First-principles data

Task: estimate the DFT (r2SCAN) result for Cl at 7 atoms per nm² sandwiched between hcp Ru(0001) leads (sequence from the lowest layer up, close-packed atomic rows parallel to each other) (remark: an idealized interface).
Answer: net Bader charge of the Cl normalized to interface area -3.7 e/nm²